Relaxed structures from a DFT study of the etch step (*Si)(*SiF)2SiF + HCl(g) → (*Si)(*SiF)SiClF + *SiHF (HCl breaking the Si-Si chain bond) on Si(110), with one F on each top Si atom

They can include metastable forms, forms that only their symmetry keeps from distorting, and reference structures, such as a clean host or a free molecule. Many lattices were held, and may come from another functional. Learned potentials proposed many of the starting structures, and made any amorphous part.

A slab (1 Cl, 12 F, 13 H and 60 Si atoms), relaxed in r2SCAN+rVV10 with the first 24 atoms held:
86
Lattice="11.531 0 0 0 10.8715 0 0 0 25" pbc="T T F"
H 0 0.874 6
H 3.844 0.874 6
H 7.687 0.874 6
H 1.922 3.203 6
H 5.766 3.203 6
H 9.609 3.203 6
H 0 6.309 6
H 3.844 6.309 6
H 7.687 6.309 6
H 1.922 8.639 6
H 5.766 8.639 6
H 9.609 8.639 6
Si 0 0 7.214
Si 3.844 0 7.214
Si 7.687 0 7.214
Si 1.922 4.077 7.214
Si 5.766 4.077 7.214
Si 9.609 4.077 7.214
Si 0 5.436 7.214
Si 3.844 5.436 7.214
Si 7.687 5.436 7.214
Si 1.922 9.513 7.214
Si 5.766 9.513 7.214
Si 9.609 9.513 7.214
Si 0 1.356 9.127
Si 3.844 1.356 9.129
Si 7.688 1.357 9.128
Si 1.922 2.714 9.127
Si 5.766 2.713 9.121
Si 9.61 2.714 9.126
Si 0 6.797 9.127
Si 3.843 6.8 9.121
Si 7.688 6.799 9.121
Si 1.921 8.156 9.129
Si 5.766 8.156 9.127
Si 9.609 8.157 9.129
Si 1.923 4.078 11.04
Si 5.766 4.08 11.029
Si 9.608 4.079 11.039
Si 0 5.43 11.039
Si 3.844 5.432 11.027
Si 7.687 5.433 11.029
Si 5.766 9.515 11.047
Si 0.001 10.866 11.044
Si 3.846 0.001 11.052
Si 7.685 0.002 11.052
Si 1.925 9.513 11.051
Si 9.607 9.514 11.05
Si 3.849 6.776 12.948
Si -0.001 1.364 12.953
Si 3.853 1.366 12.971
Si 7.676 1.368 12.971
Si 1.925 2.724 12.963
Si 9.605 2.725 12.96
Si 5.764 2.757 12.965
Si 0 6.78 12.96
Si 7.684 6.777 12.95
Si 1.924 8.145 12.966
Si 5.766 8.15 12.962
Si 9.608 8.146 12.964
Si 1.922 4.081 14.893
Si 5.766 4.096 14.924
Si 9.608 4.079 14.891
Si -0.001 5.424 14.891
Si 3.835 5.436 14.889
Si 7.696 5.437 14.891
Si 1.917 9.521 14.881
Si 5.766 9.513 14.888
Si 9.614 9.52 14.88
Si 0 10.87 14.87
Si 3.844 10.859 14.889
Si 7.688 10.859 14.888
F 5.771 3 16.096
F 3.764 6.488 16.105
F 7.763 6.483 16.11
F 0 0.945 16.167
F 3.831 0.912 16.2
F 7.703 0.91 16.201
F 1.928 3.124 16.181
F 9.601 3.118 16.176
F 11.529 6.386 16.176
F 1.898 8.603 16.197
F 5.767 8.563 16.192
F 9.627 8.597 16.192
H 5.746 6.538 17.846
Cl 5.753 5.296 18.167

A slab (1 Cl, 12 F, 13 H and 60 Si atoms), relaxed in r2SCAN+rVV10 with the first 24 atoms held:
86
Lattice="11.531 0 0 0 10.8715 0 0 0 25" pbc="T T F"
H 0 0.874 6
H 3.844 0.874 6
H 7.687 0.874 6
H 1.922 3.203 6
H 5.766 3.203 6
H 9.609 3.203 6
H 0 6.309 6
H 3.844 6.309 6
H 7.687 6.309 6
H 1.922 8.639 6
H 5.766 8.639 6
H 9.609 8.639 6
Si 0 0 7.214
Si 3.844 0 7.214
Si 7.687 0 7.214
Si 1.922 4.077 7.214
Si 5.766 4.077 7.214
Si 9.609 4.077 7.214
Si 0 5.436 7.214
Si 3.844 5.436 7.214
Si 7.687 5.436 7.214
Si 1.922 9.513 7.214
Si 5.766 9.513 7.214
Si 9.609 9.513 7.214
Si 3.854 1.365 9.121
Si 7.684 1.357 9.143
Si 11.517 1.375 9.11
Si 1.925 2.707 9.114
Si 9.598 2.724 9.128
Si 0 6.792 9.122
Si 3.852 6.795 9.121
Si 7.686 6.783 9.134
Si 9.607 8.145 9.119
Si 1.923 8.152 9.122
Si 5.774 8.154 9.125
Si 5.767 2.729 9.153
Si 3.861 0.004 11.032
Si 11.511 0.026 11.019
Si 1.929 4.066 11.022
Si 0.005 5.408 11.022
Si 3.839 5.43 11.032
Si 5.784 9.523 11.034
Si 9.611 9.51 11.025
Si 1.905 9.574 10.992
Si 7.704 0.006 11.078
Si 5.763 4.061 11.114
Si 9.605 4.061 11.062
Si 7.683 5.414 11.052
Si 3.752 6.91 12.846
Si 1.946 2.7 12.931
Si 0.018 6.79 12.909
Si 5.75 8.148 12.932
Si 9.609 8.104 12.902
Si 1.858 8.251 12.898
Si 3.862 1.333 12.969
Si 0.002 1.365 12.951
Si 9.609 2.725 13.005
Si 7.666 6.765 12.965
Si 7.712 1.302 13.058
Si 5.788 2.683 13.051
H 5.107 5.06 14.483
Si 1.977 4.066 14.835
Si 0.099 5.459 14.84
Si 3.729 5.606 14.757
Si 9.678 9.417 14.825
Si 9.716 4.137 14.907
Si 7.781 5.473 14.936
Si 1.913 9.539 14.874
Si 5.762 9.461 14.878
Si 3.862 10.83 14.88
Si 11.523 10.864 14.86
Si 7.745 10.696 14.953
Si 6.234 3.718 15.166
F 7.256 2.574 15.694
F 1.958 3.135 16.138
F 0.145 6.383 16.15
F 3.794 6.516 16.06
F 9.763 8.459 16.11
F 1.895 8.566 16.148
F 3.886 0.902 16.181
F 11.461 0.931 16.159
F 9.815 3.242 16.234
F 7.738 6.473 16.187
F 5.722 8.501 16.163
F 7.862 0.368 16.457
Cl 4.985 3.741 16.804

A slab (1 Cl, 12 F, 13 H and 60 Si atoms), relaxed in r2SCAN+rVV10 with the first 24 atoms held:
86
Lattice="11.531 0 0 0 10.8715 0 0 0 25" pbc="T T F"
H 0 0.874 6
H 3.844 0.874 6
H 7.687 0.874 6
H 1.922 3.203 6
H 5.766 3.203 6
H 9.609 3.203 6
H 0 6.309 6
H 3.844 6.309 6
H 7.687 6.309 6
H 1.922 8.639 6
H 5.766 8.639 6
H 9.609 8.639 6
Si 0 0 7.214
Si 3.844 0 7.214
Si 7.687 0 7.214
Si 1.922 4.077 7.214
Si 5.766 4.077 7.214
Si 9.609 4.077 7.214
Si 0 5.436 7.214
Si 3.844 5.436 7.214
Si 7.687 5.436 7.214
Si 1.922 9.513 7.214
Si 5.766 9.513 7.214
Si 9.609 9.513 7.214
Si 0 1.357 9.127
Si 3.843 1.357 9.128
Si 7.687 1.357 9.128
Si 1.921 2.715 9.126
Si 5.765 2.714 9.123
Si 9.609 2.715 9.126
Si 0 6.797 9.127
Si 3.844 6.799 9.121
Si 7.688 6.799 9.121
Si 1.922 8.157 9.129
Si 5.766 8.156 9.128
Si 9.61 8.156 9.129
Si 7.685 0.002 11.05
Si 1.923 4.078 11.04
Si 5.766 4.08 11.032
Si 9.608 4.078 11.04
Si 0 5.431 11.04
Si 3.844 5.432 11.028
Si 7.687 5.432 11.027
Si 5.766 9.515 11.047
Si 0 10.868 11.044
Si 3.846 0.003 11.05
Si 1.925 9.515 11.05
Si 9.607 9.515 11.05
Si 3.846 6.777 12.947
Si 7.684 6.778 12.946
Si 0 1.362 12.956
Si 3.853 1.366 12.969
Si 7.678 1.366 12.968
Si 1.925 2.724 12.962
Si 9.607 2.725 12.962
Si 5.766 2.756 12.97
Si 0 6.784 12.96
Si 1.924 8.148 12.965
Si 5.765 8.149 12.962
Si 9.607 8.147 12.965
Si 1.923 4.082 14.891
Si 5.766 4.1 14.927
Si 9.608 4.082 14.891
Si 0 5.425 14.889
Si 3.835 5.439 14.888
Si 7.697 5.44 14.887
Si 1.919 9.521 14.883
Si 5.765 9.514 14.887
Si 9.612 9.521 14.883
Si 0 10.868 14.874
Si 3.843 10.861 14.886
Si 7.688 10.861 14.885
F 5.767 3.024 16.115
F 3.768 6.487 16.106
F 7.767 6.49 16.103
F 0 0.945 16.169
F 3.834 0.923 16.191
F 7.698 0.923 16.19
F 1.928 3.122 16.177
F 9.601 3.125 16.178
F 11.53 6.389 16.173
F 1.907 8.598 16.196
F 5.766 8.564 16.191
F 9.624 8.6 16.196
H 5.763 6.613 17.818
Cl 5.772 5.396 18.222

A slab (1 Cl, 12 F, 13 H and 60 Si atoms), relaxed in r2SCAN+rVV10 with the first 24 atoms held:
86
Lattice="11.531 0 0 0 10.8715 0 0 0 25" pbc="T T F"
H 0 0.874 6
H 3.844 0.874 6
H 7.687 0.874 6
H 1.922 3.203 6
H 5.766 3.203 6
H 9.609 3.203 6
H 0 6.309 6
H 3.844 6.309 6
H 7.687 6.309 6
H 1.922 8.639 6
H 5.766 8.639 6
H 9.609 8.639 6
Si 0 0 7.214
Si 3.844 0 7.214
Si 7.687 0 7.214
Si 1.922 4.077 7.214
Si 5.766 4.077 7.214
Si 9.609 4.077 7.214
Si 0 5.436 7.214
Si 3.844 5.436 7.214
Si 7.687 5.436 7.214
Si 1.922 9.513 7.214
Si 5.766 9.513 7.214
Si 9.609 9.513 7.214
Si 0 1.356 9.129
Si 3.844 1.356 9.129
Si 7.687 1.357 9.127
Si 1.922 2.715 9.127
Si 5.765 2.714 9.121
Si 9.61 2.713 9.121
Si 0.001 6.798 9.125
Si 3.843 6.799 9.125
Si 7.687 6.8 9.123
Si 1.922 8.157 9.127
Si 5.765 8.156 9.128
Si 9.61 8.156 9.129
Si 1.922 4.082 11.04
Si 5.766 4.083 11.026
Si 9.608 4.083 11.026
Si -0.001 5.435 11.038
Si 3.844 5.436 11.039
Si 7.687 5.434 11.031
Si 1.922 9.517 11.045
Si 7.688 10.869 11.047
Si 5.768 9.51 11.052
Si 9.607 9.509 11.053
Si 3.847 10.87 11.051
Si 11.528 10.869 11.051
Si 5.767 2.739 12.946
Si 9.606 2.739 12.946
Si 3.846 1.367 12.965
Si 7.686 1.367 12.959
Si 11.527 1.367 12.965
Si 1.921 2.73 12.962
Si 3.846 6.789 12.961
Si 7.687 6.754 12.971
Si 11.529 6.787 12.96
Si 5.776 8.146 12.97
Si 9.599 8.144 12.971
Si 1.921 8.151 12.955
Si 1.922 4.088 14.891
Si 5.754 4.075 14.889
Si 9.62 4.075 14.889
Si 0 5.432 14.89
Si 3.843 5.433 14.89
Si 7.688 5.413 14.929
Si 1.921 9.516 14.872
Si 5.764 9.524 14.888
Si 9.609 9.524 14.886
Si 0.002 10.863 14.883
Si 3.84 10.864 14.883
Si 7.686 10.87 14.882
F 5.68 3.023 16.103
F 9.694 3.023 16.103
F 7.688 6.503 16.106
F 0.013 0.91 16.199
F 3.825 0.91 16.2
F 7.688 0.95 16.185
F 1.923 3.123 16.174
F 3.846 6.397 16.173
F 11.524 6.395 16.173
F 1.922 8.569 16.169
F 5.754 8.596 16.196
F 9.617 8.597 16.195
H 7.684 2.947 17.839
Cl 7.689 4.186 18.167

A slab (1 Cl, 12 F, 13 H and 60 Si atoms), relaxed in r2SCAN+rVV10 with the first 24 atoms held:
86
Lattice="11.531 0 0 0 10.8715 0 0 0 25" pbc="T T F"
H 0 0.874 6
H 3.844 0.874 6
H 7.687 0.874 6
H 1.922 3.203 6
H 5.766 3.203 6
H 9.609 3.203 6
H 0 6.309 6
H 3.844 6.309 6
H 7.687 6.309 6
H 1.922 8.639 6
H 5.766 8.639 6
H 9.609 8.639 6
Si 0 0 7.214
Si 3.844 0 7.214
Si 7.687 0 7.214
Si 1.922 4.077 7.214
Si 5.766 4.077 7.214
Si 9.609 4.077 7.214
Si 0 5.436 7.214
Si 3.844 5.436 7.214
Si 7.687 5.436 7.214
Si 1.922 9.513 7.214
Si 5.766 9.513 7.214
Si 9.609 9.513 7.214
Si 0.015 1.376 9.11
Si 3.848 1.358 9.143
Si 7.677 1.365 9.121
Si 1.934 2.724 9.128
Si 9.607 2.708 9.115
Si 0 6.791 9.123
Si 3.846 6.784 9.134
Si 7.679 6.793 9.123
Si 1.923 8.145 9.118
Si 5.758 8.154 9.125
Si 9.608 8.15 9.12
Si 5.765 2.73 9.153
Si 0.021 0.026 11.019
Si 7.67 0.006 11.033
Si 9.602 4.067 11.024
Si 7.691 5.429 11.037
Si 11.527 5.408 11.024
Si 1.921 9.51 11.023
Si 5.748 9.523 11.034
Si 9.626 9.577 10.986
Si 3.827 0.004 11.077
Si 1.926 4.061 11.063
Si 5.766 4.059 11.116
Si 3.848 5.413 11.052
Si 9.587 2.702 12.934
Si 11.513 6.796 12.906
Si 7.781 6.91 12.853
Si 1.924 8.108 12.901
Si 5.783 8.148 12.932
Si 9.673 8.254 12.891
Si 7.672 1.333 12.972
Si 11.528 1.363 12.953
Si 1.923 2.722 13.005
Si 3.865 6.767 12.963
Si 3.816 1.293 13.06
Si 5.739 2.673 13.05
H 6.433 5.04 14.479
Si 9.557 4.071 14.836
Si 11.432 5.465 14.835
Si 7.8 5.603 14.763
Si 1.855 9.416 14.829
Si 1.811 4.14 14.905
Si 3.749 5.475 14.934
Si 5.773 9.458 14.878
Si 9.62 9.532 14.869
Si 7.675 10.825 14.88
Si 0.008 10.859 14.862
Si 3.791 10.689 14.961
Si 5.274 3.703 15.161
F 4.22 2.58 15.676
F 9.582 3.143 16.142
F 7.72 6.489 16.081
F 1.763 8.448 16.108
F 9.633 8.545 16.133
F 0.065 0.927 16.161
F 7.661 0.888 16.187
F 1.691 3.258 16.239
F 11.393 6.38 16.151
F 3.8 6.475 16.183
F 5.819 8.495 16.16
F 3.69 0.36 16.466
Cl 6.524 3.689 16.794
